DFT results

We ran DFT (r2SCAN) on ScIrGe in P-62m, No. 189 and found that its DOS at EF with SOC is 0.29 per eV per atom. When Sm3CoAlS7 in P63, No. 173 is calculated with DFT (r2SCAN), the separation of the two highest valence bands in the VBM spin channel is 0.02 eV. We ran DFT (r2SCAN) on Nb8Au in I4/mmm and found that its computed band gap is 0.0 eV. We ran r2SCAN+rVV10 shifted to the HSE06 gap on Ba2I3Br in C2/m and found that its direct absorption edge (α = 1 μm⁻¹) is 5.05 eV, its computed excess of the optical onset over the energy gap is 0.24 eV, its direct absorption edge (α = 10 μm⁻¹) is 5.48 eV, its direct contribution to the absorption coefficient at 589 nm is 0.00 per μm and its ideal solar cell efficiency for a 0.5 μm thick absorber with direct absorption only is 0.0 %. When TiPd8Zn2 in Immm, No. 71 is calculated with DFT (r2SCAN), the atomic volume is 15 Å^3/atom. We ran DFT (r2SCAN) on La4RuIn2 in P21/m, No. 11 and found that its computed band gap is 0.0 eV. When CaScP in I4/mmm is calculated with DFT (r2SCAN), the ⟨ε2^inter⟩ (800–2500 nm) is 8.5. When ScPd5Ga2 in I4/mmm, No. 139 is calculated with DFT (r2SCAN), the ε″ (interband, 0.5 eV) is 27, the ε″ (interband, 0.75 eV) is 42, the ε″ (interband, 1 eV) is 30, the ε″ (interband, 1.25 eV) is 31, the ε″ (interband, 1.5 eV) is 21 and the ε″ (interband, 2 eV) is 22. We ran DFT (r2SCAN) on K4BeF6 in Cc, No. 9 and found that its average net Bader charge per K atom is 0.89 e, its average net Bader charge per Be atom is 1.77 e and its average net Bader charge per F atom is -0.89 e. We ran DFT (r2SCAN) on Y5Rh6Zn in Immm, No. 71 and found that its ε″ (interband, 0.5 eV) is 97, its ε″ (interband, 0.75 eV) is 60, its ε″ (interband, 1 eV) is 39, its ε″ (interband, 1.25 eV) is 27, its ε″ (interband, 1.5 eV) is 18 and its ε″ (interband, 2 eV) is 12. When ZrMnRu2 in P4/mmm, No. 123 is calculated with DFT (r2SCAN), the free-carrier plasma frequency is 4.92 eV, the r.m.s. Fermi speed is 5.52 ×10⁵ m/s, the product of electrical resistivity ρ and carrier mean free path λ is 12.6 ×10⁻¹⁶ Ω m², the lowest plasma frequency ωp is 4.76 eV, the largest principal value of ωp is 5.23 eV and the figure of merit ρλ along the optimal transport axis is 11.4 ×10⁻¹⁶ Ω m². When LaLu3S6 in P21/m, No. 11 is calculated with DFT (r2SCAN), the C44 is 43.5 GPa, the C55 is 39.3 GPa, the C66 is 31.3 GPa, the C15 is 2.0 GPa, the C25 is -0.5 GPa and the C35 is -10.6 GPa.